DFT results

r²SCAN+D3(BJ) gives HfZr₂Cu (space group P4/mmm, tetragonal) a formation enthalpy of -0.1 eV per atom.
r²SCAN+SOC gives MgLuCu₃Ag (space group R3m, rhombohedral) a computed band gap E_g of 0.0 eV.
HSE06+D3 predicts that tetrafluorogermane (space group I4̄3m, cubic) (2 GPa) has a computed band gap E_g of 7.9 eV.
PET-OMat-S (machine-learned potential) gives SnGeSi (space group C2/m, monoclinic) a formation enthalpy of 0.1 eV per atom.
PET-OMAD-S (machine-learned potential) gives V₄WC₄ (space group I4/m, tetragonal) an elastic stiffness constant C44 of 102.3 GPa, an isotropic Poisson ratio (VRH) of 0.285, a speed of sound (longitudinal, polycrystalline) of 7.279 km s⁻¹, a shear sound speed (polycrystalline) of 3.991 km s⁻¹ and a Debye temperature Θ_D from the average sound velocity of 618.5 K.
DFT-PBEsol predicts that KRbNa₂ZrS₃Se (space group Cm, monoclinic) (remark: doubtful) has a direction-averaged hole mass m_h (harmonic mean) of 3.618 mₑ.
vdW-DF-cx gives ferroelectric lithium metatantalate (space group R3c, rhombohedral) (+3% (0001) biaxial strain) a ΔE vs. the undeformed cell of 13.21 meV/atom and an average of the two in-plane principal stresses (tension taken as positive) of 6.256 GPa.
HISS+SOC predicts that NbMo₂ (space group Cmcm, orthorhombic) (2 GPa) has a cell volume per atom of 16 A^3/atom.
WC predicts that Hg₇Se₅Te₂ (space group R3̄m, rhombohedral) (remark: doubtful) has an electronic DOS in a window of about ±0.4 eV centered on the Fermi energy of 0.435 states/eV per atom.
DFT (r2SCAN) gives AgCo₂BO₄ (space group I4̄2m, tetragonal) (remark: not the ground state) a minimum optical phonon frequency ω_min at the Γ point (imaginary modes negative) of 93.52 1/cm.
DFT-PBEsol gives CaMgS₂ (space group P4/mmm, tetragonal) a cell volume per atom of 20 A^3/atom.
r²SCAN0+SOC gives Cd8S6TeSe (space group Pm) a cell volume per atom of 27 A^3/atom.